Simulation summary

BiSSbTe2 (Cm), two-dimensional crystal, 1L nanosheet | optB88-vdW (remark: doubtful) | electron affinity (EA): 4.2 eV